Within RPBE, the Ti-decorated Σ5(001) twist GB in fcc-Ir (GB solute coverage = 1.35 atoms nm⁻²) (remark: the same calculation in r2SCAN missed its lab check) is found to have a segregation energy from its most stable site in bulk Ir (negative if bound) (most stable site) of -0.17 eV.
Within DFT-PBEsol, Cl diffusion along the coincidence interface of Ir(111) with bcc Ta(110) (heterointerface cell of 6:5 surface cells at 19.5°, Ta lattice strained to fit by 0.8% and -1.3%) (remark: the same calculation in r2SCAN missed its lab check; an idealized interface; metastable, as the host can rebuild around the defect) is found to have a segregation energy from its most stable site in bulk Ir (negative if bound) of -1.63 eV.